Simulation summary

Calculations on titanium tantalum carbide (TiTa3C4) (Pmmm, no. 47) with BLYP yield a N(E) within ~0.4 eV of E_F of 0.314 states/eV per atom.

Calculations on a 2D sheet of zirconium silicon telluride (P4/nmm, no. 129) (2 layers) with rev-vdW-DF2 (remark: doubtful) yield an E_vac − E_F of 4.93 eV.

Experimentally, HfC (phase not stated) has a mean surface energy of 2.13 J/m² (1723 K, multiphase equilibrium). Calculations on the NaCl-type hafnium monocarbide(001) surface (20.9 Å film) with PBEsol (remark: doubtful: it includes the strain energy of another functional's geometry) yield a surface formation energy of 1.98 J m⁻².

With PBEsol, we obtain for a (010)-oriented surface of scandium cobalt carbide (Sc3CoC4) (Immm, no. 71) (8.6 Å film) a N(E) within ~0.2 eV of E_F of 0.704 states/eV per atom.

Calculations on a (0001) surface slab of scandium(III) oxide (about 7 Å thick) with PBE yield an EA of 3.57 eV.

With LDA, we obtain for a (11-20)-oriented surface of lead silicide (PbSi9) (R3m, no. 160) (5.9 Å film) (remark: doubtful: it includes the strain energy of another functional's geometry) a surface formation energy of 1.11 J m⁻².

With PBE, we obtain for the (111) surface of PdMg3 (Pm-3m) (4.8 Å film) a calculated band gap of 0.00 eV.

With PBE+D3(BJ), we obtain for I substituting for Se (site 6 of 7) in Ta2W2Se7Te (P1) (1 in 14) a ΔE_sub of 0.13 eV.

Calculations on a 2D sheet of molybdenum rhenium sulfide (MoReS4) (Pmma, no. 51) (1 layer) with rev-vdW-DF2 yield a formation energy per atom of -0.70 eV per atom.

With LDA, we obtain for δ-tungsten mononitride (P-6m2, no. 187) a N(E) within ~0.2 eV of E_F of 0.509 states/eV per atom and an average Fermi velocity of 7.131 10⁵ m/s.

With AM05, we obtain for rubidium lithium tantalum oxide (RbLiTa2O6) (Pmm2, no. 25) a calculated max. energy gap near E_F of 2.130 eV and a calculated HOMO-LUMO energy gap ΔE_HL of 2.130 eV.

With LDA, we obtain for the BiF2N2V(010) surface (Cmmm, no. 65) (11.3 Å film) an E_vac − E_F of 5.01 eV.

Calculations on BiI6Sb (P312, no. 149) with r2SCAN+D3(BJ) yield a volume of 42.8 Å^3/atom.

With LDA, we obtain for the AsIn4NP2(11-20) surface (R3m, no. 160) (10.2 Å film) (remark: doubtful: it includes the strain energy of another functional's geometry) a surface formation energy of 0.59 J m⁻².

With HSE06@PBE, we obtain for a (100)-oriented surface of gallium aluminum antimonide (Ga2AlSb3) (I-4m2, no. 119) (8.8 Å film) a calculated minimum direct energy gap of 1.212 eV.

Calculations on Al substituting for Ge (AlGe) (site 4 of 4) in CGe4Si (P3m1, no. 156) (1 in 16) with PBE yield an a of 3.769 Å, a lattice parameter c of 9.429 Å, an average distance from the dopant site to its 4 nearest neighbors of 2.425 Å and an atomic volume change ΔΩ/Ω_0 of -0.074 %.